Relaxed structures from a DFT study of Mg substituting for Si at the coincidence interface of Si-terminated CoSi2(111) with two sheets of graphene

They can include metastable forms and reference structures, such as a clean host or a free molecule. Learned potentials proposed many of the starting structures, and made any amorphous part.

A slab (C84Co36MgSi71), relaxed in r2SCAN+rVV10 with the first 69 atoms held:
192
Lattice="5.6295 9.7506 0 -11.259 0 0 0 0 30.24" pbc="T T F"
C -9.938 0.454 9.83
C -2.432 0.453 9.834
C -4.844 0.918 9.834
C -1.091 0.918 9.83
C -7.257 1.382 9.833
C -3.504 1.382 9.837
C -9.669 1.847 9.827
C -5.916 1.847 9.832
C -8.33 2.31 9.832
C -0.823 2.311 9.827
C -3.235 2.775 9.834
C 0.517 2.775 9.83
C -5.648 3.239 9.827
C -1.894 3.239 9.832
C -8.061 3.704 9.834
C -4.308 3.704 9.83
C -6.72 4.168 9.83
C 0.786 4.169 9.834
C -1.627 4.632 9.833
C 2.126 4.632 9.837
C -4.04 5.097 9.827
C -0.287 5.098 9.832
C -6.452 5.561 9.827
C -2.7 5.56 9.832
C -5.112 6.025 9.83
C 2.394 6.025 9.834
C -0.019 6.489 9.827
C 3.735 6.489 9.832
C -2.432 6.954 9.834
C 1.321 6.954 9.83
C -4.844 7.419 9.834
C -1.091 7.419 9.83
C -3.504 7.883 9.837
C 4.002 7.883 9.833
C -5.916 8.348 9.832
C 1.59 8.347 9.827
C -0.823 8.812 9.827
C 2.929 8.811 9.832
C -3.236 9.276 9.834
C 0.517 9.275 9.83
C -1.895 9.74 9.832
C 5.611 9.74 9.827
Si -9.134 0.296 13.237
Si -5.378 0.299 13.237
Si -1.629 0.3 13.237
Si -3.504 3.547 13.237
Si 0.252 3.55 13.237
Si -7.258 3.551 13.237
Si -5.378 6.8 13.237
Si -1.629 6.801 13.237
Si 2.125 6.797 13.237
Co -9.133 2.464 13.892
Co -5.382 2.466 13.892
Co -1.626 2.467 13.892
Co -7.255 5.717 13.892
Co -3.503 5.714 13.892
Co 0.248 5.716 13.892
Co -5.382 8.966 13.892
Co -1.626 8.968 13.892
Co 2.126 8.964 13.892
Si -7.257 1.382 14.658
Si -3.504 1.382 14.655
Si 0.249 1.382 14.657
Si -5.38 4.632 14.657
Si -1.627 4.632 14.658
Si 2.126 4.632 14.655
Si -3.504 7.883 14.655
Si 0.249 7.883 14.657
Si 4.002 7.883 14.658
Mg -4.17 3.81 2.884
C -6.231 0.394 6.457
C -2.478 0.394 6.458
C -8.643 0.858 6.456
C -4.891 0.858 6.46
C -7.303 1.323 6.458
C 0.203 1.323 6.456
C -9.716 1.787 6.456
C -2.209 1.787 6.462
C -4.622 2.251 6.466
C -0.869 2.251 6.459
C -7.035 2.716 6.46
C -3.282 2.715 6.468
C -5.695 3.18 6.466
C 1.811 3.18 6.456
C -8.107 3.644 6.458
C -0.601 3.644 6.459
C -3.014 4.109 6.47
C 0.739 4.109 6.456
C -5.427 4.573 6.467
C -1.673 4.573 6.463
C -7.839 5.037 6.458
C -4.086 5.037 6.469
C -6.499 5.502 6.461
C 1.007 5.501 6.456
C -1.405 5.966 6.459
C 2.347 5.966 6.456
C -3.818 6.43 6.463
C -0.065 6.43 6.456
C -6.231 6.895 6.458
C -2.478 6.894 6.459
C -4.891 7.359 6.459
C 2.616 7.359 6.456
C 0.203 7.823 6.455
C 3.956 7.823 6.456
C -2.21 8.287 6.456
C 1.543 8.287 6.456
C -4.622 8.752 6.456
C -0.869 8.752 6.456
C -3.282 9.216 6.456
C 4.224 9.216 6.456
C 1.812 9.68 6.458
C 5.564 9.68 6.456
Si -9.134 2.464 16.177
Si -5.382 2.462 16.175
Si -1.628 2.464 16.177
Si -7.259 5.715 16.175
Si -3.503 5.715 16.175
Si 0.248 5.716 16.179
Si -5.382 8.964 16.178
Si -1.626 8.963 16.179
Si 2.123 8.963 16.18
Co -5.381 4.631 16.942
Co -7.258 1.38 16.959
Co -3.505 1.38 16.957
Co 0.248 1.381 16.954
Co -1.627 4.631 16.958
Co 2.124 4.631 16.957
Co -3.504 7.882 16.956
Co 0.248 7.881 16.963
Co 4.001 7.881 16.959
Si -9.138 0.299 17.695
Si -5.381 0.296 17.695
Si -1.625 0.299 17.695
Si -7.255 3.549 17.682
Si -3.507 3.549 17.682
Si 0.248 3.544 17.694
Si -5.381 6.795 17.682
Si -1.628 6.798 17.694
Si 2.124 6.798 17.694
Si 0.239 1.371 19.247
Si -5.39 4.623 19.228
Si -7.27 1.368 19.258
Si -3.51 1.369 19.257
Si -1.634 4.62 19.257
Si 2.112 4.62 19.256
Si -3.514 7.876 19.256
Si 0.239 7.872 19.268
Si 3.992 7.876 19.257
Co -9.147 0.289 20.003
Co -5.39 0.299 20.006
Co -1.635 0.289 20.003
Co -7.268 3.538 19.98
Co -3.514 3.538 19.981
Co 0.239 3.536 20.002
Co -5.39 6.79 19.981
Co -1.648 6.783 20.004
Co 2.125 6.782 20.005
Si -9.138 2.459 20.761
Si -5.39 2.469 20.756
Si -1.644 2.459 20.762
Si -7.255 5.698 20.755
Si -3.525 5.699 20.756
Si 0.239 5.708 20.757
Si -5.39 8.948 20.763
Si -1.635 8.955 20.758
Si 2.115 8.954 20.759
Si -9.142 0.286 22.302
Si -5.391 0.336 22.307
Si -1.64 0.286 22.302
Si -7.278 3.531 22.27
Si -3.505 3.533 22.27
Si 0.238 3.539 22.302
Si -5.391 6.798 22.269
Si -1.68 6.764 22.306
Si 2.158 6.763 22.307
Co -9.148 2.451 23.049
Co -5.391 2.52 23.03
Co -1.636 2.452 23.05
Co -7.209 5.67 23.029
Co -3.572 5.672 23.03
Co 0.239 5.718 23.032
Co -1.626 8.947 23.034
Co 2.103 8.947 23.035
Co -5.391 8.957 23.051
Si -3.52 1.349 23.667
Si -7.264 1.35 23.666
Si 0.237 1.369 23.71
Si -1.622 4.636 23.664
Si 2.099 4.635 23.664
Si -3.493 7.878 23.667
Si 0.237 7.87 23.668
Si 3.97 7.878 23.667

A slab (C84Co36MgSi71), relaxed in r2SCAN+rVV10 with the first 69 atoms held:
192
Lattice="5.6295 9.7506 0 -11.259 0 0 0 0 30.24" pbc="T T F"
C -9.938 0.454 9.83
C -2.432 0.453 9.834
C -4.844 0.918 9.834
C -1.091 0.918 9.83
C -7.257 1.382 9.833
C -3.504 1.382 9.837
C -9.669 1.847 9.827
C -5.916 1.847 9.832
C -8.33 2.31 9.832
C -0.823 2.311 9.827
C -3.235 2.775 9.834
C 0.517 2.775 9.83
C -5.648 3.239 9.827
C -1.894 3.239 9.832
C -8.061 3.704 9.834
C -4.308 3.704 9.83
C -6.72 4.168 9.83
C 0.786 4.169 9.834
C -1.627 4.632 9.833
C 2.126 4.632 9.837
C -4.04 5.097 9.827
C -0.287 5.098 9.832
C -6.452 5.561 9.827
C -2.7 5.56 9.832
C -5.112 6.025 9.83
C 2.394 6.025 9.834
C -0.019 6.489 9.827
C 3.735 6.489 9.832
C -2.432 6.954 9.834
C 1.321 6.954 9.83
C -4.844 7.419 9.834
C -1.091 7.419 9.83
C -3.504 7.883 9.837
C 4.002 7.883 9.833
C -5.916 8.348 9.832
C 1.59 8.347 9.827
C -0.823 8.812 9.827
C 2.929 8.811 9.832
C -3.236 9.276 9.834
C 0.517 9.275 9.83
C -1.895 9.74 9.832
C 5.611 9.74 9.827
Si -9.134 0.296 13.237
Si -5.378 0.299 13.237
Si -1.629 0.3 13.237
Si -3.504 3.547 13.237
Si 0.252 3.55 13.237
Si -7.258 3.551 13.237
Si -5.378 6.8 13.237
Si -1.629 6.801 13.237
Si 2.125 6.797 13.237
Co -9.133 2.464 13.892
Co -5.382 2.466 13.892
Co -1.626 2.467 13.892
Co -7.255 5.717 13.892
Co -3.503 5.714 13.892
Co 0.248 5.716 13.892
Co -5.382 8.966 13.892
Co -1.626 8.968 13.892
Co 2.126 8.964 13.892
Si -7.257 1.382 14.658
Si -3.504 1.382 14.655
Si 0.249 1.382 14.657
Si -5.38 4.632 14.657
Si -1.627 4.632 14.658
Si 2.126 4.632 14.655
Si -3.504 7.883 14.655
Si 0.249 7.883 14.657
Si 4.002 7.883 14.658
Mg -5.96 1.821 2.888
C -6.18 0.453 6.467
C -2.427 0.453 6.458
C -8.593 0.918 6.461
C -4.84 0.918 6.467
C -7.253 1.382 6.468
C 0.253 1.382 6.455
C -9.665 1.846 6.458
C -2.159 1.846 6.458
C -4.572 2.311 6.467
C -0.819 2.311 6.455
C -6.985 2.775 6.467
C -3.231 2.775 6.461
C -5.644 3.24 6.467
C 1.862 3.239 6.458
C -8.057 3.704 6.461
C -0.551 3.704 6.455
C -2.963 4.168 6.458
C 0.789 4.168 6.455
C -5.376 4.633 6.461
C -1.623 4.632 6.455
C -7.789 5.097 6.458
C -4.036 5.097 6.458
C -6.449 5.561 6.458
C 1.058 5.561 6.455
C -1.355 6.025 6.455
C 2.398 6.025 6.456
C -3.768 6.49 6.455
C -0.015 6.489 6.455
C -6.18 6.954 6.455
C -2.427 6.954 6.456
C -4.84 7.418 6.455
C 2.666 7.418 6.455
C 0.254 7.882 6.457
C 4.006 7.882 6.455
C -2.159 8.347 6.458
C 1.594 8.347 6.458
C -4.572 8.811 6.455
C -0.819 8.811 6.461
C -3.232 9.275 6.458
C 4.275 9.275 6.455
C 1.862 9.739 6.461
C 5.615 9.74 6.455
Si -9.134 2.463 16.177
Si -5.382 2.462 16.175
Si -1.628 2.464 16.177
Si -7.26 5.715 16.175
Si -3.503 5.715 16.175
Si 0.248 5.716 16.179
Si -5.382 8.964 16.178
Si -1.626 8.963 16.179
Si 2.123 8.963 16.18
Co -5.381 4.631 16.942
Co -7.258 1.38 16.959
Co -3.505 1.38 16.957
Co 0.248 1.381 16.954
Co -1.627 4.631 16.958
Co 2.124 4.631 16.957
Co -3.504 7.882 16.956
Co 0.248 7.881 16.963
Co 4.001 7.881 16.959
Si -9.138 0.299 17.695
Si -5.381 0.296 17.695
Si -1.625 0.299 17.695
Si -7.255 3.549 17.682
Si -3.507 3.549 17.682
Si 0.248 3.544 17.694
Si -5.381 6.795 17.682
Si -1.628 6.798 17.694
Si 2.124 6.798 17.694
Si 0.239 1.371 19.247
Si -5.39 4.622 19.228
Si -7.27 1.368 19.258
Si -3.51 1.369 19.257
Si -1.634 4.62 19.257
Si 2.112 4.62 19.257
Si -3.514 7.876 19.256
Si 0.239 7.872 19.268
Si 3.991 7.876 19.257
Co -9.147 0.289 20.003
Co -5.39 0.299 20.006
Co -1.635 0.289 20.003
Co -7.268 3.538 19.98
Co -3.514 3.538 19.981
Co 0.238 3.535 20.002
Co -5.39 6.79 19.981
Co -1.648 6.783 20.004
Co 2.125 6.782 20.005
Si -9.138 2.459 20.761
Si -5.39 2.469 20.756
Si -1.644 2.459 20.762
Si -7.255 5.698 20.755
Si -3.525 5.699 20.756
Si 0.239 5.707 20.757
Si -5.39 8.948 20.763
Si -1.635 8.954 20.758
Si 2.115 8.954 20.759
Si -9.142 0.286 22.302
Si -5.391 0.336 22.308
Si -1.64 0.286 22.303
Si -7.278 3.531 22.27
Si -3.506 3.532 22.27
Si 0.238 3.539 22.302
Si -5.391 6.798 22.269
Si -1.68 6.763 22.306
Si 2.158 6.763 22.307
Co -9.148 2.451 23.049
Co -5.391 2.52 23.03
Co -1.636 2.452 23.05
Co -7.21 5.67 23.029
Co -3.572 5.672 23.03
Co 0.238 5.718 23.032
Co -1.626 8.947 23.034
Co 2.102 8.946 23.035
Co -5.392 8.956 23.051
Si -7.264 1.35 23.666
Si -3.52 1.349 23.667
Si 0.237 1.369 23.71
Si -1.622 4.635 23.664
Si 2.099 4.635 23.664
Si -3.493 7.878 23.667
Si 0.237 7.87 23.668
Si 3.97 7.877 23.667
